{"compound": "NEt3 adsorbed on α-cristobalite SiO2(101) with 2.4 OSiMe3 and 2.4 OH per nm²", "system": "coverage 0.61 per nm², intact", "method": "HSE06-D3//r2SCAN+rVV10", "remark": "not checked against measurements; distant slab atoms move, so it may depend on the cell's size; one of several forms of this termination", "adsorption energy (negative if bound) [eV]": -0.55}